Task: estimate the r²SCAN+rVV10 result for RuNa4H6 (P4/mnc, tetragonal).
Answer: mass density 2.31 g cm⁻³, energy above the lowest-energy combination of other phases 19 meV per atom and atomisation energy per atom 2.62 eV/atom

Task: estimate the r²SCAN result for PdHfS2 (P21/m).
Answer: formation energy -1.26 eV/atom

Q: What does HSE give for HgS (Pnma, orthorhombic)?
A: The computed minimum vertical gap between the valence and conduction bands is 2.80 eV and the computed SOC-corrected band gap is 2.40 eV.
Measurements on HgS (α (cinnabar, hexagonal), P3121) find a band gap of 2.0 eV.

Task: estimate the HSE result for ZrNa2O3 (Fddd, orthorhombic).
Answer: computed minimum vertical gap between the valence and conduction bands 6.10 eV and computed SOC-corrected band gap 6.10 eV